DFT results

optB88-vdW predicts that a Ta₂NbV₂C₅(1 1 0) slab [I4/mmm, tetragonal] (4.3 Å slab) has a density of states within about 0.2 eV of the Fermi level of 0.450 states/eV per atom.
HSEsol gives VNb₈ [I4/mmm, tetragonal] a density of states within about 0.4 eV of the Fermi level of 1.190 states/eV per atom.